Calculated properties

hydroxylated monoclinic ZrO2(-111), with 4.5 bridging OH per nm², carrying the product of O-H* + Mo(NMe2)4 → O-Mo(NMe2)3* + HNMe2, reaction Mo(NMe2)3* + H2 → MoH(NMe2)2* + HNMe2 (with further changes of bonds), cell footprint 1.33 nm²
functional: r2SCAN+rVV10
remark: the precursor's own reaction is doubtful
Bader charge of the reacting Zr atom at the transition state: 2.66 e
Bader charge of the reacting Mo atom at the transition state: 1.91 e
Bader charge of the reacting N atom at the transition state: -1.15 e